Computed values

compound & case & method & intrinsic atomic orbital charge on the central W [e] & intrinsic atomic orbital charge on the leaving O [e] \\
\hline
the third transition state in the aqueous cleavage of the W-O bond of WO2(OH)-OWO2OH (a cluster model of WO3) by HF & 6 further explicit waters, etchant at 1 mol/L, a path on which the metal first binds the new group; at this point: W-O breaks & ωB97M-V/SMD//B3LYP-D4 & 2.14 & -0.80 \\